First-principles data

chalcopyrite CuTlS₂ was studied in r2SCAN, where its cell parameter a equals 5.627 angstrom and its unit cell dimension c equals 11.26 angstrom. In the lab, CuTlS2 (I-42d) shows a = 5.58, c = 11.16 Å (chalcopyrite, 298 K).